DFT results

Si0.5Ge0.5(100)-(2×1):H surface (initially one H per dimer atom) with HCl added at a coverage of 4.9 nm⁻², recoil ejection of GeH2 from the surface, kick along the outward normal to the group GeH2 as a whole, which has 1 Ge-Si and 1 Ge-Ge bonds to the surface and whose Ge lies 3.36 Å below the highest atom, 1.22 nm² cell at 0 K, one trajectory after a recoil of 5.831 eV by r2SCAN molecular dynamics => normal component of the GeH2 kinetic energy after 241.94 fs 0.25 eV, normal component of the GeH2 kinetic energy after 303.91 fs 0.22 eV, normal component of the GeH2 kinetic energy after 371.77 fs 0.20 eV, normal component of the GeH2 kinetic energy after 445.34 fs 0.18 eV, normal component of the GeH2 kinetic energy after 515.44 fs 0.18 eV